First-principles data

HSE06 gives RbFeTe2 (space group C2/c) a density of 4.354 g/cm³, a mean distance to the nearest neighbour of 2.886 Å, a lattice constant a of 8.096 Å, a lattice constant b of 13.06 Å, a lattice constant c of 6.224 Å and a β of the conventional cell of 113.2 °.

PBEsol predicts that thallium(I) hexafluoroarsenate (space group R-3, no. 148) (remark: doubtful: two programs disagree under PBEsol) has a lowest optical phonon at the zone centre (negative if imaginary) of 33.40 cm⁻¹.

HSE12s predicts that ordered Sn0.3Si0.7 (space group I-4m2, no. 119) (-1.5% biaxial strain parallel to (001)) has a density of states within about 0.2 eV of the Fermi level of 0.078 states/eV per atom, an energy relative to the unstrained cell of 4.924 meV/atom and a mean in-plane stress, positive in tension of -2.236 GPa.

PBEsol predicts that In7P4Sb3 (space group R3m) has a shear modulus (Hill average) of 25.35 GPa, a Young's modulus (Hill average) of 65.63 GPa, an elastic constant C11 of 91.50 GPa, an elastic constant C12 of 35.04 GPa, an elastic constant C13 of 31.10 GPa and an elastic constant C33 of 101.3 GPa.

r2SCAN-L predicts that BaSrAg2Te2F2 (space group P4mm) has a mean electron mass of 0.28 m_e.

HSE06 gives 3R-copper(I) ferrite a largest spin moment on one atom of 4.181 μB. In experiments on it, the ordered moment is 4.4 μB (delafosite, for Fe).

PBEsol gives beryllium zinc sulfide (BeZnS2) (space group Pmn21, no. 31) a shear modulus (Hill average) of 47.17 GPa, a Young's modulus (Hill average) of 119.7 GPa, a Poisson's ratio (Hill average) of 0.269, a longitudinal speed of sound in a polycrystal of 6.552 km/s and a transverse speed of sound in a polycrystal of 3.682 km/s.

PBEsol predicts that Cs5AuBr4 (space group I4/mmm) has a volume of 46 Å³/atom.

HSE06+D3(BJ) gives TiSnS2Se2 (space group Pm) (at 2 GPa) a computed band gap of 0.0 eV.

PBEsol gives tungsten vanadium carbide (WV2C3) (space group Amm2, no. 38) a resistivity times mean free path, ρλ (mean over directions) of 9.172 10⁻¹⁶ Ω m², a Poisson's ratio (Hill average) of 0.265, a longitudinal speed of sound in a polycrystal of 7.808 km/s, a transverse speed of sound in a polycrystal of 4.415 km/s and an elastic Debye temperature of 691.0 K.

r2SCAN gives the Pd-In-Ga-Al compound Pd4InGaAl4 (space group C2/m, no. 12) (-1% [001] uniaxial strain) (remark: without LO-TO splitting) a top optical phonon of 335 cm-1.

LDA gives AsTaO4 (space group I41/a, no. 88) a computed smallest direct gap of 2.447 eV.

HSE06 gives ThCr2Si2-type BaNi2As2 a density of states within about 0.2 eV of the Fermi level of 0.549 states/eV per atom.

LDA predicts that InGaSTe (space group P-3m1, no. 164) has an energy of formation of -0.4 eV/atom.

SevenNet-0 (machine-learned potential) predicts that Ga3PAsSb (space group Cm) (on the lattice of In3PAsSb) (remark: without LO-TO splitting) has a top optical phonon of 256 cm-1.

HSE06 predicts that CaInO2Br (space group C2/m, no. 12) has a lowest optical phonon at the zone centre (negative if imaginary) of 57.68 cm⁻¹.

RPA@r2SCAN predicts that the V-Al compound VAl (space group P21/m, no. 11) has an energy of formation of -0.3 eV/atom.

PBEsol predicts that lead tin selenide (PbSn4Se5) (space group R-3m, no. 166) (remark: without LO-TO splitting) has a top optical phonon of 158 cm-1.

LDA gives K2CdSiSe4 (space group I-42m, no. 121) a computed smallest direct gap of 2.182 eV.

r2SCAN predicts that Cr2MoCo (space group Fm-3m) (remark: doubtful) has a density of states within about 0.4 eV of the Fermi level of 0.986 states/eV per atom, a spin polarisation near the Fermi level of 53.72 %, a highest zone-centre vibration of the computed cell of 259.7 cm⁻¹ and a largest spin moment on one atom of 1.603 μB.

MACE-MPA-0 (machine-learned potential) gives the Ti-Ni compound TiNi5 (space group Cmmm, no. 65) (-2% [001] uniaxial strain) a volume of 11 Å³/atom.

PBEsol gives scandium indium gallium nitride (Sc3In2GaN6) (space group P3m1, no. 156) (sheared by +3.38% between the [1-100] and [0001] axes) an energy relative to the unstrained cell of 2.500 meV/atom and a shear stress of 1.676 GPa.

PBEsol gives magnesium silver telluride (MgAg2Te2) (space group P-3m1, no. 164) a hole mass (harmonic mean over directions) of 0.434 m_e, a shear modulus (Hill average) of 21.46 GPa, a Young's modulus (Hill average) of 57.14 GPa, an elastic constant C11 of 79.14 GPa and an elastic constant C12 of 49.06 GPa.

r2SCAN gives Sn2Ge2SSe3 (space group R3m, no. 160) (-0.75% [11-20] uniaxial strain) a computed band gap of 0.2 eV.